pyrochlore tungsten trioxide by DFT (r2SCAN) -> crystal density 5.73 g/cm3, signed distance to the hull of all other phases (positive above) 50 meV/atom, atomisation energy per atom 6.39 eV per atom; vs observed: WO3 (P21/c): density = 7.16 g/cm³, cohesive energy = 2439.8 kJ/mol (atomisation enthalpy at 298 K)
NaSr2Ta3O9 [P-3c1] by DFT (r2SCAN) -> difference in %R between polarizations (λ = 633 nm) 3 points, mean interband contribution to Im ε between 800 and 2500 nm 0.6, spectrally averaged (700–1350 nm) volume-normalised absorption of a small nanosphere in water 55.9 μm² per μm³, spectrally averaged (400–700 nm) volume-normalised absorption of a small nanosphere in water 5.1 μm² per μm³
Ba3Be4Si4B4O21 [Pmn21] by r2SCAN, harmonic -> frequency of the lowest-lying optic mode at the Brillouin-zone centre (r²SCAN, imaginary taken as negative) 39 cm⁻¹, highest optical phonon frequency at the Gamma point calculated with r2SCAN without LO/TO splitting 1408 cm⁻¹, lowest wavenumber of the cell-doubling phonons calculated with r2SCAN (negative if imaginary) 21 cm⁻¹, r2SCAN imaginary soft-mode frequency (most negative value, 0 if none) 0 cm⁻¹, highest frequency in the r²SCAN phonon dispersion 1409 cm⁻¹, mean vibrational frequency from the r²SCAN functional 557 cm⁻¹
Nd3Th [Pm-3m] by anisotropic Eliashberg theory in r2SCAN -> superconducting transition temperature from anisotropic Eliashberg theory with the r2SCAN functional 7.2 K